First-principles data

With r²SCAN+rVV10, we obtain for a Si atom (bonded to 4 Mo of the surface) of reacted SiI4 (split into Si (on Mo) and 4 × I (on Mo)) on adsorbate-free Mo(110) (surface coverage 0.89 nm⁻²) (remark: other products may be lower) a min. Si-Mo bond length (to surface) of 2.47 Å, a longest adsorbate–surface Si–Mo bond of 2.98 Å and a z coordinate relative to the highest non-hydrogen atom of the slab without adsorbate of 1.9 Å.